DFT results

bilayer of MoSSe (S-Mo-Se from the bottom) in AbA AbA stacking, sites labeled bottom to top, uppercase for anions and lowercase for cations; r2SCAN+rVV10 (remark: not checked against measurements); energy measured from that of the AbA BcB registry: 72.86 meV per unit cell; vertical distance between the nearest atomic planes of adjacent layers: 3.786 Å; change in electrostatic potential from the bottom vacuum to the top vacuum: 1425.2 mV
stack of two identically oriented 1H-WSe2 monolayers with no lateral offset, anion sites in capitals, lowest plane first, at a biaxial strain of -1%; HSE06-D3(BJ) on r2SCAN+rVV10 geometries (remark: not checked against measurements; sensitive to the layer spacing, which this method didn't relax); energy measured from that of the AbA BcB registry: 134.73 meV per unit cell
parallel bilayer of WS2 with its upper layer shifted 5/12 of the cell's long diagonal from AbA AbA stacking, sites lettered from the bottom, anions in capitals, AbA BcB is at 1/3; r2SCAN+rVV10 (remark: not checked against measurements); energy measured from that of the AbA BcB registry: 7.86 meV per unit cell; vertical distance between the nearest atomic planes of adjacent layers: 3.194 Å; change in electrostatic potential from the bottom vacuum to the top vacuum: -34.2 mV
stack of two identically oriented 1H-MoSe2 monolayers with no lateral offset, anion sites in capitals, lowest plane first, at a biaxial strain of -1%; optB86b-vdW (remark: not checked against measurements; sensitive to the choice of valence shells); energy measured from that of the AbA BcB registry: 71.23 meV per unit cell; vertical distance between the nearest atomic planes of adjacent layers: 3.794 Å